Computed values

Calculations on a neutral strontium vacancy in Sr₂CaZn₉ in C2/m (36 atoms per supercell) with r2SCAN yield a density of states within about 0.4 eV of the Fermi level of 0.444 states/eV per atom. Calculations on a gold atom occupying a silver lattice site in PtAg₃ in Pm3̄m (sublattice concentration 1/24) with HSE06 yield a density of states within about 0.4 eV of the Fermi level of 0.233 states/eV per atom. Calculations on Ba₂AuInO₄ in P4/mmm with mBEEF yield a calculated widest gap near the Fermi level of 2.049 eV and a calculated gap between filled and empty levels of 2.049 eV. Calculations on CaAg4Sb in F-43m with r2SCAN yield a calculated band gap of 0.00 eV. Calculations on a sheet of Li2UBr6 in P-31c (1 layer) with LDA+U (remark: not the ground state) yield a hole mass (harmonic mean over directions) of 2.085 m_e and a largest spin moment on one atom of 1.937 μB. Calculations on a scandium atom occupying a zirconium lattice site (8-fold site) in Zr₅Ge₄ in P6₃/mcm (sublattice concentration 1/20) with r2SCAN yield a substitution energy of 0.29 eV. Calculations on an antimony atom occupying a selenium lattice site in MgAl₂Se₄ in I4̄2m (sublattice concentration 1/20) with r2SCAN+D4 yield a net spin moment of the cell of 1 μB and a largest spin moment on one atom of 0.348 μB. With r2SCAN, we obtain for La₈Bi₂SbAs₃Te₂ in P1̄ a mean distance from Sb to its 6 nearest neighbours of 3.185 Å. With LDA, we obtain for a neutral silicon vacancy in LaAl₂Si₂ in P3̄m1 (relative to the pure elements, supercell of 45 atoms) (remark: doubtful: it includes the strain energy of another functional's geometry) a formation energy of 2.21 eV. With LDA, we obtain for ordered In₀.₈Ga₀.₂As in I4̄ (remark: doubtful: it includes the strain energy of another functional's geometry) a formation energy of -0.23 eV per atom. With r2SCAN+SOC, we obtain for the (110) facet of Zr₃Au in P4/mmm (9.0 Å thin film) a density of states within about 0.2 eV of the Fermi level of 1.251 states/eV per atom. Calculations on SrRuFeGe2 in I-4m2 with r2SCAN yield a volume of 18.7 Å³ per atom.